the barium indium gallium oxide Ba2InGa3O8 (R-3m) was studied in DFT-r2SCAN, where its density equals 6.141 g/cm^3, its average nearest-neighbor distance ⟨dNN⟩ equals 2.120 Å, its a-axis lattice constant equals 6.411 Å, its c equals 16.56 Å, its average distance between In and its 6 nearest neighbours equals 2.232 Å and its average distance between Ga and its 6 nearest neighbours equals 2.066 Å.
Ta2Nb3Te4 (Cm) was studied in DFT-PBEsol, where its density equals 10.03 g/cm^3, its average nearest-neighbor distance ⟨dNN⟩ equals 2.777 Å, its a-axis lattice constant equals 14.48 Å, its length of lattice vector b equals 3.635 Å, its c equals 10.24 Å and its conventional unit-cell parameter β equals 135.0 °.
the Y-Mg-Zn-Ga compound Y3MgZnGa (Cm) was studied in DFT-r2SCAN, where its density equals 4.928 g/cm^3, its average nearest-neighbor distance ⟨dNN⟩ equals 3.045 Å, its average distance between Zn and its 14 nearest neighbours equals 3.382 Å and its average distance between Mg and its 14 nearest neighbours equals 3.317 Å.
BaSeAsPO8 (Cm) was studied in DFT-r2SCAN, where its density equals 4.324 g/cm^3, its average nearest-neighbor distance ⟨dNN⟩ equals 1.733 Å, its a-axis lattice constant equals 8.132 Å, its length of lattice vector b equals 5.389 Å, its c equals 7.923 Å and its conventional unit-cell parameter β equals 95.25 °.
Within DFT-r2SCAN, Ca2Ta2NiPd11 (I4/mmm) is found to have a density of 10.90 g/cm^3, an average nearest-neighbor distance ⟨dNN⟩ of 2.759 Å, an a-axis lattice constant of 5.652 Å, a c of 15.93 Å, an average distance between Pd and its 12 nearest neighbours of 2.819 Å and an average distance between Ni and its 12 nearest neighbours of 2.874 Å.
Ga2Te2Se (Cc) was studied in DFT-HSE06, where its density equals 5.229 g/cm^3, its average nearest-neighbor distance ⟨dNN⟩ equals 2.476 Å, its a-axis lattice constant equals 7.073 Å, its length of lattice vector b equals 12.48 Å, its c equals 7.188 Å and its conventional unit-cell parameter β equals 108.5 °.
GaIn2Hg3Te3I3 (P31m) was studied in r²SCAN+D3(BJ), where its density equals 6.458 g/cm^3, its average nearest-neighbor distance ⟨dNN⟩ equals 2.717 Å, its a-axis lattice constant equals 7.385 Å, its c equals 9.062 Å, its average distance between Ga and its 4 nearest neighbours equals 2.626 Å and its average distance between In and its 4 nearest neighbours equals 2.796 Å.
SnMgCa2BaSiO8 (P3) was studied in DFT-HSE06, where its density equals 4.531 g/cm^3, its average nearest-neighbor distance ⟨dNN⟩ equals 1.931 Å, its a-axis lattice constant equals 5.570 Å, its c equals 7.046 Å, its average distance between Si and its 4 nearest neighbours equals 1.650 Å and its average distance between Sn and its 4 nearest neighbours equals 1.923 Å.
Within DFT-r2SCAN, TaNbRh6Co6Al2 (Imm2) is found to have a density of 10.51 g/cm^3, an average nearest-neighbor distance ⟨dNN⟩ of 2.555 Å, an a-axis lattice constant of 5.326 Å, a length of lattice vector b of 8.400 Å, a c of 9.176 Å and an average distance between Ta and its 12 nearest neighbours of 2.643 Å.
Ag2Y2Te3S (Cm) was studied in DFT-r2SCAN, where its density equals 6.055 g/cm^3, its average nearest-neighbor distance ⟨dNN⟩ equals 2.785 Å, its a-axis lattice constant equals 9.588 Å, its length of lattice vector b equals 10.33 Å, its c equals 4.479 Å and its conventional unit-cell parameter β equals 91.03 °.
the Pd-Pt-Au-Zn compound PdPt3Au2Zn2 (I4mm) was studied in DFT-r2SCAN, where its density equals 16.61 g/cm^3, its average nearest-neighbor distance ⟨dNN⟩ equals 2.673 Å, its a-axis lattice constant equals 4.082 Å, its c equals 14.59 Å, its average distance between Pd and its 13 nearest neighbours equals 2.823 Å and its average distance between Pt and its 13 nearest neighbours equals 2.828 Å.
Within DFT-r2SCAN, BiLa4Sb2Te (P-1) is found to have a density of 6.665 g/cm^3, an average nearest-neighbor distance ⟨dNN⟩ of 3.265 Å, an a-axis lattice constant of 9.281 Å, a length of lattice vector b of 9.282 Å, a c of 9.283 Å and an average distance between Sb and its 6 nearest neighbours of 3.268 Å.
the magnesium silver indium sulfide MgAgInS3 (Cm) was studied in DFT-r2SCAN, where its density equals 3.973 g/cm^3, its average nearest-neighbor distance ⟨dNN⟩ equals 2.451 Å, its a-axis lattice constant equals 13.50 Å, its length of lattice vector b equals 4.052 Å, its c equals 5.796 Å and its conventional unit-cell parameter β equals 115.2 °.
Within DFT-r2SCAN, LiZrCuAu3 (R3m) is found to have a density of 11.96 g/cm^3, an average nearest-neighbor distance ⟨dNN⟩ of 2.701 Å, an a-axis lattice constant of 5.443 Å, a c of 12.21 Å, an average distance between Cu and its 6 nearest neighbours of 2.572 Å and an average distance between Au and its 6 nearest neighbours of 2.672 Å.
the silver zinc gallium telluride AgZn2GaTe4 (Pm) was studied in DFT-PBEsol, where its density equals 5.840 g/cm^3, its average nearest-neighbor distance ⟨dNN⟩ equals 2.615 Å, its a-axis lattice constant equals 7.136 Å, its length of lattice vector b equals 4.331 Å, its c equals 7.533 Å and its conventional unit-cell parameter β equals 90.16 °.
Ir3Rh3TiAl (Fmmm) was studied in DFT-r2SCAN, where its density equals 14.24 g/cm^3, its average nearest-neighbor distance ⟨dNN⟩ equals 2.671 Å, its a-axis lattice constant equals 7.650 Å, its length of lattice vector b equals 7.653 Å, its c equals 15.29 Å and its average distance between Al and its 12 nearest neighbours equals 2.700 Å.